We ran r2SCAN+rVV10 on a neutral vacancy on the sulfur sublattice (next to 2 Co and 2 Cu) in rhombohedral Co<sub>3</sub>Cu<sub>3</sub>S<sub>8</sub> (space group R-3m, #166) (28-atom cell, chemical potentials of the pure elements) and found that its E<sub>f</sub> is 1.7 eV.

We ran DFT-PBEsol on a neutral vacancy on the copper sublattice in tetragonal VCuGa<sub>2</sub> (space group P4/mmm, #123) (32-atom cell, chemical potentials of the pure elements) and found that its E<sub>f</sub> is 0.9 eV.

When a neutral vacancy on the gallium sublattice (site 3 of 4) in rhombohedral Ga<sub>4</sub>Al<sub>4</sub>P<sub>7</sub>As (space group R3m, #160) (48-atom cell, chemical potentials of the pure elements) is calculated with DFT-PBEsol (remark: doubtful), the E<sub>f</sub> is 4.5 eV.

When a neutral nickel interstitial in orthorhombic TaNiTe<sub>2</sub> (space group Pmna, #53) (32-atom cell, chemical potentials of the pure elements) is calculated with rVV10, the E<sub>f</sub> is 0.7 eV.